Calculated properties

According to PBEsol, In5Sn (R32) has a density of states within about 0.2 eV of the Fermi level of 0.498 states/eV per atom.